Relaxed structures from a DFT study of a free-standing 2.29 nm diameter [110] nanowire of Ag (Fm-3m); 69 atoms per repeat

They can include metastable forms, forms that only their symmetry keeps from distorting, and reference structures, such as a clean host or a free molecule. Many lattices were held, and may come from another functional.

A wire (69 Ag atoms), relaxed in PBEsol:
69
Lattice="2.9027 0 0 0 34.2 0 0 -17.1 29.6181" pbc="T F F"
Ag 0 5.334 5.511
Ag 1.451 7.766 5.521
Ag 0 10.208 5.491
Ag 1.451 12.638 5.487
Ag 1.451 2.917 5.612
Ag 0 15.058 5.604
Ag 1.451 6.1 7.848
Ag 0 8.562 7.833
Ag 1.451 11.017 7.818
Ag 0 13.477 7.841
Ag 1.451 15.975 7.847
Ag 1.451 1.174 7.858
Ag 0 3.631 7.865
Ag 1.451 9.383 10.147
Ag 0 11.851 10.14
Ag 0 16.782 10.14
Ag 1.451 -0.463 10.172
Ag 0 1.969 10.156
Ag 1.451 4.449 10.173
Ag 0 6.919 10.162
Ag 1.451 14.318 10.151
Ag 0 0.363 12.486
Ag 1.451 2.811 12.488
Ag 0 5.277 12.496
Ag 1.451 7.739 12.487
Ag 0 10.201 12.473
Ag 1.451 12.667 12.468
Ag 0 15.123 12.472
Ag 1.451 17.568 12.452
Ag 1.451 -1.999 12.564
Ag 0 18.387 14.741
Ag 1.451 1.171 14.82
Ag 0 3.625 14.821
Ag 1.451 6.091 14.819
Ag 0 8.55 14.809
Ag 1.451 11.009 14.799
Ag 0 13.475 14.797
Ag 1.451 15.929 14.798
Ag 0 -1.287 14.877
Ag 0 1.977 17.147
Ag 1.451 4.433 17.15
Ag 0 6.899 17.145
Ag 1.451 9.361 17.131
Ag 0 11.823 17.122
Ag 1.451 14.289 17.13
Ag 0 16.737 17.132
Ag 1.451 19.099 17.054
Ag 1.451 -0.468 17.166
Ag 1.451 12.651 19.445
Ag 1.451 17.563 19.446
Ag 0 0.318 19.479
Ag 1.451 2.782 19.467
Ag 0 5.249 19.478
Ag 1.451 7.717 19.471
Ag 0 10.181 19.456
Ag 0 15.131 19.462
Ag 1.451 1.125 21.771
Ag 0 3.623 21.778
Ag 1.451 6.083 21.8
Ag 0 8.538 21.785
Ag 1.451 11 21.77
Ag 0 13.469 21.754
Ag 1.451 15.926 21.76
Ag 0 2.042 24.014
Ag 1.451 14.183 24.006
Ag 1.451 4.462 24.131
Ag 0 6.892 24.127
Ag 1.451 9.334 24.097
Ag 0 11.766 24.107

A wire (69 Ag atoms), relaxed in r2SCAN:
69
Lattice="2.9027 0 0 0 34.2 0 0 -17.1 29.6181" pbc="T F F"
Ag 1.451 7.727 5.349
Ag 0 10.208 5.329
Ag 1.451 12.684 5.331
Ag 0 5.26 5.362
Ag 1.451 2.796 5.474
Ag 0 15.147 5.476
Ag 1.451 1.046 7.746
Ag 1.451 6.057 7.736
Ag 0 8.554 7.71
Ag 1.451 11.052 7.696
Ag 0 13.55 7.735
Ag 0 3.547 7.76
Ag 1.451 16.104 7.751
Ag 1.451 -0.612 10.088
Ag 0 1.864 10.083
Ag 1.451 4.387 10.102
Ag 0 6.898 10.088
Ag 1.451 9.399 10.065
Ag 0 11.907 10.061
Ag 1.451 14.42 10.078
Ag 0 16.933 10.083
Ag 0 0.238 12.442
Ag 1.451 7.728 12.446
Ag 0 10.231 12.431
Ag 1.451 12.739 12.428
Ag 0 15.241 12.437
Ag 1.451 17.743 12.429
Ag 1.451 -2.166 12.498
Ag 1.451 2.725 12.456
Ag 0 5.23 12.461
Ag 1.451 1.051 14.819
Ag 0 3.549 14.826
Ag 1.451 6.048 14.821
Ag 0 8.55 14.809
Ag 1.451 11.052 14.797
Ag 0 13.551 14.792
Ag 1.451 16.049 14.799
Ag 0 18.551 14.76
Ag 0 -1.451 14.858
Ag 1.451 19.266 17.12
Ag 1.451 -0.643 17.189
Ag 0 1.859 17.182
Ag 1.451 4.361 17.19
Ag 0 6.869 17.187
Ag 1.451 9.372 17.172
Ag 0 11.87 17.157
Ag 1.451 14.375 17.163
Ag 0 16.862 17.176
Ag 0 0.167 19.535
Ag 1.451 2.68 19.54
Ag 0 10.202 19.53
Ag 1.451 12.713 19.517
Ag 0 15.236 19.536
Ag 1.451 17.712 19.53
Ag 0 5.193 19.557
Ag 1.451 7.701 19.553
Ag 1.451 0.996 21.867
Ag 0 3.55 21.883
Ag 1.451 6.048 21.922
Ag 0 8.546 21.908
Ag 1.451 11.043 21.882
Ag 0 13.553 21.858
Ag 1.451 16.054 21.872
Ag 0 1.953 24.142
Ag 1.451 14.304 24.145
Ag 1.451 4.416 24.287
Ag 0 6.892 24.289
Ag 1.451 9.373 24.269
Ag 0 11.84 24.256
